DFT results

PBEsol on r²SCAN+rVV10 geometries gives a free-standing (001) film of 6 cation layers cut from antipolar orthorhombic (Pbca) HfO2 (indexed on a 10.0 × 5.2 × 5.0 Å cell, with 2 × (O replaced by NH) on each face per 52 Å² cell) (remark: not checked against measurements; the bare film is only metastable) a substitution energy relative to the clean slab, per O replaced by NH, with NH3 as reactant and H2O as by-product (negative if exothermic) of 0.549 eV.

HSE06 (partly with r²SCAN force constants) + T-matrix and Boltzmann transport gives the point defect Rh_Si in β-trisilicon tetranitride (#176) (defect charge +1, conc. 1E20 cm-3, w/o free-carrier scattering, directional avg.) (remark: the same calculation in r2SCAN missed its lab check on dopants that give free carriers; the defect's scattering is probably a little low; may not be converged in the phonon mesh; this method makes the pure crystal's conductivity far too high) a lattice thermal conductivity at 300 K with defect scattering from force-constant changes only of 87.8 W/m-K.

ωB97M-V//ωB97X-D3(BJ) predicts that the gas-phase ion-pair formation e⁻ + CoFCl(tmeda) → CoCl(tmeda)⁺ + F⁻ + e⁻ (tmeda: tetramethylethylenediamine) (remark: not checked against measurements) has a thermochemical threshold Eth(0 K) of 7.31 eV.

r²SCAN+rVV10 predicts that a single Re adatom on bare rutile TiO2(110) (unreacted with the surface) (remark: this method missed its lab check; rests on an intact structure that is metastable against reacting with the surface; depends on the slab's thickness) has an energy required to remove the adatom from the surface to vacuum as a free atom of 2.75 eV.

DFT (r2SCAN) predicts that N on O's site next to a vacancy of Sc in cubic Sc2O3 (Ia-3) (in its lowest form at each charge) (remark: not checked against measurements) has a relaxation volume (charge state +2, electron reservoir at the VBM) of 4.0 Å^3, a relaxation volume ΔV_rel of the +2 charge state, Fermi energy at the conduction band edge of 6.7 Å^3, a (dE_f/dε_∥)_min over orientations, (001) biaxial strain, tension positive, q = +2, EF = E_VBM of -62 meV/%, a max. slope of formation energy vs. (001) biaxial tensile strain across orientational variants of the defect, q = +2, EF = VBM of -38 meV/%, a strain derivative of the defect formation energy for uniaxial stress along [110] (tensile strain positive), charge state +2, EF at the VBM, minimum over defect orientations of -48 meV/% and a max ∂E_form/∂ε for [110] uniaxial stress, tension positive, maximum taken over orientations, charge state q = +2, εF = VBM of 19 meV/%.

r²SCAN on r²SCAN+rVV10 geometries gives reacted Hf(NEtMe)4 (turned into C12H33HfN4 (with H from the slab, on Ga and O)) on InGaZnO4 (amorphous, 6.9 surface OH per nm²) (at a coverage of 0.43/nm²) (remark: one small patch, and a learned potential made the glass; the surface is metastable, as it has a lower form; other products may be lower) a vacuum-level shift upon adsorption (vs. the adsorbate-free surface) of -0.25 eV.

DFT (r2SCAN) gives a Zn atom (bonded to 4 O; 3.83 Å from the defect) at an O vacancy holding one H (charge +1; as H on metal; the missing O was bonded to 2 Ga and 1 Zn; nearest metals Ga at 1.8 Å, Zn at 2.0 Å, Ga at 2.8 Å, Ga at 3.5 Å and Ga at 3.6 Å) in gallium zinc oxide (amorphous, 1 Ga per 1 Zn) (remark: such values missed their lab check; a learned potential made the glass) a ⁶⁷Zn quadrupole coupling constant (C_Q) of 15.8 MHz and a η (EFG) of 0.22.

rev-vdW-DF2 gives the reaction HI* → H* + I* on Ir(111) precovered with 1.9 (MeCp) per nm² (cell cross-section 1.61 nm^2) (remark: this method missed its lab check on clean surfaces' barriers; the saddle is mainly another motion than the bond's breaking) an activation barrier relative to the adsorbed reactant of 0.21 eV and an ETS − E(separately adsorbed products) of 1.96 eV.

rev-vdW-DF2//r²SCAN+rVV10 predicts that the reaction O-Mn(EtCp)* + H2S → O-Mn(SH)* + EtCpH (co-reactant's ligand exchange; following O-H* + Mn(EtCp)2 → O-Mn(EtCp)* + EtCpH; the grafted Mn is bonded to one O and one OH of the surface) on α-cristobalite SiO2(101) surface with a single-silanol density of 4.9 nm⁻² (periodic surface cell, 1.63 nm²) (remark: r2SCAN+rVV10 missed its lab check on barriers) has an Ea from the adsorbed state of 0.49 eV, an ETS relative to separated reactants of 0.01 eV, an Ea,rev (from adsorbed products) of 0.58 eV and an overall energy barrier including desorption (largest rise from any state to a later one) of 0.75 eV.

HISS predicts that the point defect P_N in wurtzite aluminium nitride (#186) (spin state with total moment 0 μB for defect charge +2 and 1 μB for defect charge +1, metastable form of the defect at charge +2) (remark: a lower electronic state was found; one vibration describes it poorly; such barriers missed their lab check, and real ones can be far lower) has a ΔEb for hole capture, q = +1 (classical, from potential energy curves along the configuration coordinate) of 0.18 eV.

DFT (PBEsol) gives vanadium at the coincidence-lattice interface of copper (111) with the nitrogen-terminated (0001) face of WC-type TaN (area per solute 0.66 nm², supercell with 4:3 surface cells, rotation angle 30°, in-plane strains in TaN of -0.6% and -0.6%) (remark: not checked against measurements; an idealized interface, with no sites tried inside the TaN; the two sides sheared, so it depends on the coverage) a min E_seg vs. substitutional solute in bulk Cu (E_seg < 0: segregation favored) of -2.87 eV.

r²SCAN on HSE06 geometries predicts that Ag on Si's site in 3C-SiC (F-43m) (3C polytype, charge -1, spin 1, about C3v symmetry, nucleus: Si with 4 C at 1.81 to 1.90 Å, 3.8 Å from the atom with the most spin, mean of 3 alike) (remark: the isotropic part lacks core polarization) has an isotropic hyperfine constant a(²⁹Si) of -3.85 MHz and an A_dip(²⁹Si) (A∥ = A_iso + 2A_dip) of -0.40 MHz.